Compound; Space group; System; Theory; Remark; Substitution energy E_sub [eV]
trigonal Si3Ge2Sn; P3m1; phosphorus substitutional on germanium (site 4 of 4), 1 in 12; PET-OMAD-S (machine-learned potential); -; 0.39
trigonal Sc2Ge2Te5; P-3m1; antimony substitutional on tellurium (next to 6 Ge), 1 in 20; DFT (LDA); doubtful: it includes the strain energy of another functional's geometry; 0.55
cubic diamond (C); -; boron substitutional, 1 in 54; PBEsol+D3(BJ); doubtful: it includes the strain energy of another functional's geometry; 1.19
2H-SiC; -; boron substitutional on carbon, under +1.5% of biaxial strain in the (0001) plane, 1 in 18; PW91; doubtful: it includes the strain energy of another functional's geometry; 2.12
TiNbAl6; C2/m; Ge substituting for Al (next to 8 Al, 1 Nb and 3 Ti), 1 in 18; PW91; doubtful: it includes the strain energy of another functional's geometry; 0.16
orthorhombic CdTe; Imm2; arsenic substitutional on tellurium, under +1% of biaxial strain in the (110) plane, 1 in 16; SevenNet-0 (machine-learned potential); -; 0.93
monoclinic ordered Ge0.25Si0.75O2; C2; antimony substitutional on silicon (site 1 of 2), 1 in 12; PET-OMat-S (machine-learned potential); -; 6.35
InS; -; Te substituting for S in a sheet, 1 in 18; DFT (PBE); doubtful: it includes the strain energy of another functional's geometry; 0.49
rhombohedral ordered Sn0.25Si0.25Ge0.5; R3m; boron substitutional on silicon, 1 in 7; DFT (PBE); -; 1.09
W2S3Te; P3m1; Cl substituting for S (site 3 of 3), 1 in 12; PET-OMAD-S (machine-learned potential); doubtful: it includes the strain energy of another functional's geometry; 1.09
trigonal ordered Sn0.125Ge0.875; P3m1; bismuth substitutional on tin, 1 in 4; DFT (PBEsol); -; 0.80
triclinic NbWMo2S8; P1; phosphorus substitutional on sulfur (site 5 of 8), 1 in 24; DFT (PBEsol); doubtful: it includes the strain energy of another functional's geometry; 1.81